Task: estimate the DFT (r2SCAN) result for ZnRh5Fe4 [P4/mmm, no. 123].
Answer: net spin moment 1.8 μ_B/atom

Q: What does r²SCAN+SOC give for neutral Zr on the Hf site in ZrHfY2N4 [P2/m, no. 10] (supercell size: 32 atoms, reference: pure elements) (remark: doubtful: it includes the strain energy of another functional's geometry)?
A: The E_form is 0.0 eV.

Task: estimate the MACE-MPA-0 (machine-learned potential) result for Mn at the Rh position (site 1 of 2) in Co13Rh3 [P-6m2, no. 187] (sublattice concentration 1/9).
Answer: ΔE_sub 0.0 eV

Q: What does hybrid DFT (HSE06) give for a Hf substitutional in Ru (sublattice concentration 1/36)?
A: The density of states N(E) averaged over approximately E_F ± 0.4 eV is 0.625 states/eV per atom.

Task: estimate the HISS+SOC result for a SrNa2O2(11-20) slab [P-3m1, no. 164] (7.5 Å thick film).
Answer: electron affinity χ 1.2 eV

Task: estimate the GW (G0W0 from r²SCAN) result for the (0001) surface of Li3As [P63/mmc] (3.9 Å film).
Answer: computed energy band gap 2.6 eV

Task: estimate the DFT (r2SCAN) result for the (10-10) surface of BaCuO2 [P3121] (11.4 Å film).
Answer: density of states N(E) averaged over approximately E_F ± 0.2 eV 0.444 states/eV per atom

Q: What does vdW-DF2 give for the neutral C vacancy in Au3NiKC6N6 [P312, no. 149] (34-atom host supercell)?
A: The total magnetization of the cell is 6.021 μB and the maximum local spin moment is 1.644 μB.

Task: estimate the DD-RSH-CAM result for P at the O position (next to 1 Nb) in NbInO4 [P2/c, no. 13] (sublattice concentration 1/16).
Answer: computed maximum bandgap in the neighbourhood of the Fermi energy 2.835 eV, computed energy separation between the highest filled and lowest empty states 2.835 eV, total magnetization of the cell 1 μB and maximum local spin moment 0.502 μB

Q: What does DFT (PBEsol) give for a Sn4Rh(001) slab [I41/acd, no. 142] (5.8 Å thick film)?
A: The density of states N(E) averaged over approximately E_F ± 0.2 eV is 0.553 states/eV per atom.

Task: estimate the hybrid DFT (HSE06) result for S substituting for Se in Be2SeTe [I-42d] (1 in 16).
Answer: ΔE_sub -0.3 eV

Q: What does DFT (PBEsol) give for a GaAuZr(110) slab [Pnma, no. 62] (3.4 Å thick film)?
A: The density of states N(E) averaged over approximately E_F ± 0.2 eV is 0.766 states/eV per atom.

Task: estimate the PBE0 result for Zn at the Sb position in Cs3SbTe3 [R3m, no. 160] (sublattice concentration 1/4).
Answer: computed maximum bandgap in the neighbourhood of the Fermi energy 1.805 eV, total magnetization of the cell 1 μB and maximum local spin moment 0.171 μB

Q: What does DFT (r2SCAN) give for the neutral Al vacancy in B8 AlP (72-site supercell, μ_P at the P-rich limit)?
A: The E_form is 1.8 eV.

Task: estimate the DFT (r2SCAN) result for Ga7MgSr2 [P-4m2, no. 115].
Answer: a-axis lattice constant 4.401 Å and c 11.05 Å

Task: estimate the PET-OMat-S (machine-learned potential) result for Fe at the Pt position in AlPt2MgBa [I-4m2, no. 119] (sublattice concentration 1/10).
Answer: ΔE_sub 3.1 eV

Task: estimate the DFT (r2SCAN) result for the (100) surface of Mg2HgZnS4 [I-42m] (8.5 Å film).
Answer: electron affinity χ 4.2 eV

Q: What does hybrid DFT (HSE06) give for a NiRu4Zr5(110) slab [P4/mmm, no. 123] (4.5 Å thick film)?
A: The computed energy band gap is 0.0 eV.

Q: What does hybrid DFT (HSE06) give for Mg at the Ni position in Ni2FeO4 [Fd-3m, no. 227] (doped with 25% magnesium) (remark: doubtful)?
A: The total magnetization of the cell is 6 μB and the maximum local spin moment is 4.078 μB.

Task: estimate the r²SCAN+D3(BJ)-ATM result for a neutral Te-on-Au antisite in AuInTe2 [Pbcn] (32-atom cell).
Answer: computed energy separation between the highest filled and lowest empty states 0.000 eV

Task: estimate the DFT (PBEsol) result for Ga5Ba [P6/mmm, no. 191].
Answer: V/N 22 Å^3/atom

Task: estimate the DFT (PBEsol) result for SnPb4S5 [C2/m, no. 12].
Answer: V/N 25 Å^3/atom

Task: estimate the DFT (PBEsol) result for an AmOCl(101) slab [P4/nmm, no. 129] (10.2 Å thick film).
Answer: mean distance to the closest neighbouring atom 2.447 Å, slab thickness between the outermost nuclei 11.06 Å and shortest nearest-neighbor distance 2.151 Å

Q: What does TASK give for a freestanding sheet of IrPS3Se [C2/m, no. 12] (1-layer-thick film)?
A: The ionization energy is 5.9 eV.